DFT results

* orthorhombic HfWTi2Si4 in #25: TPSS electronic density of states near the Fermi level (within about 0.2 eV) 0.482 states/eV per atom
* tetragonal NpOs2Si2 in #139: DFT-LDA electronic density of states near the Fermi level (within about 0.2 eV) 2.269 states/eV per atom, spin polarization ratio near the Fermi energy 74.30 %, largest single-site spin moment (m_max) 3.176 μB
* rhombohedral V3Al2C2N3 in #160: N12 electronic density of states near the Fermi level (within about 0.2 eV) 0.402 states/eV per atom
* PdCu2In2 in R-3m: r2SCAN+D3(BJ) electronic density of states near the Fermi level (within about 0.2 eV) 0.245 states/eV per atom
* tetragonal ZrVCu2Ga4 in #99, ε = +3% along [100], all other strain components zero: HSE electronic density of states near the Fermi level (within about 0.2 eV) 0.397 states/eV per atom, strain energy E_s 8.197 meV/atom, uniaxial tensile stress (negative in compression) 5.552 GPa
* WPt5 in P4/mmm, at 8 GPa: OFR2 electronic density of states near the Fermi level (within about 0.2 eV) 1.141 states/eV per atom
* orthorhombic TiIr2B4 in #71: r²SCAN electronic density of states near the Fermi level (within about 0.2 eV) 0.270 states/eV per atom
* hexagonal MoRuCo in #194, uniaxial strain ∥ [1-100]: +0.75%: r²SCAN electronic density of states near the Fermi level (within about 0.2 eV) 0.596 states/eV per atom, strain energy E_s 0.852 meV/atom, uniaxial tensile stress (negative in compression) 3.034 GPa
* cubic AgMnF3 in #221: MGGAC electronic density of states near the Fermi level (within about 0.2 eV) 0.176 states/eV per atom, spin polarization ratio near the Fermi energy 76.96 %, largest single-site spin moment (m_max) 4.552 μB
* tetragonal Ti5Mn3 in #123, keeping the Zr5Mn3 lattice: GGA-PBEsol (remark: doubtful) electronic density of states near the Fermi level (within about 0.2 eV) 0.964 states/eV per atom, spin polarization ratio near the Fermi energy 48.14 %, largest single-site spin moment (m_max) 0.608 μB
* monoclinic TaMnAu6 in #12: r²SCAN electronic density of states near the Fermi level (within about 0.2 eV) 0.399 states/eV per atom, spin polarization ratio near the Fermi energy -12.92 %, Hill shear modulus 38.95 GPa, E_Hill 108.3 GPa, largest single-site spin moment (m_max) 4.417 μB, VRH Poisson's ratio 0.390
* hexagonal BaZrAs2 in #194, +0.5% (10-10) biaxial strain: r²SCAN electronic density of states near the Fermi level (within about 0.2 eV) 0.154 states/eV per atom, strain energy E_s 0.500 meV/atom, half-trace of the in-plane stress tensor (compression negative) 0.647 GPa